Computed values

crystal	space group	method	remark	mixing energy relative to V$_5$Zn and Nb$_5$Zn in the Cmmm structure [meV atom⁻¹]
Nb3V2Zn	Cmmm	LDA	doubtful: it includes the strain energy of another functional's geometry	42.71
Nb4VZn	Amm2	OFR2	doubtful: it includes the strain energy of another functional's geometry	23.27